DFT results

SrCa3S4 (Cmmm) by HSE06 hybrid DFT -> calculated E_gap 3.38 eV
Al₂SrZn₂ (I4/mmm) by SevenNet-0 (machine-learned potential) -> GH 19.35 GPa, Hill Young's modulus EH 52.04 GPa, second-order elastic constant C11 73.51 GPa, second-order elastic constant C12 35.87 GPa, second-order elastic constant C13 50.32 GPa, second-order elastic constant C33 97.66 GPa